Simulation summary

1. CsBi2F7 in Cmmm, -0.75% uniaxial strain along [001]: HSE06 (remark: without LO-TO splitting) highest Γ-point phonon frequency 445 cm-1